N on O's site in amorphous In-Ga-Zn oxide (In:Ga:Zn = 3:1:1)
functional: HSE06 (relaxed in HSE06)
remark: a learned potential made the glass; not checked against measurements, and a related check on crystals missed
width (standard deviation) of the distribution over sites of V_O filling energies (from half a molecule of N2, charge going from 0 to -1, EF = E_CBM): 0.59 eV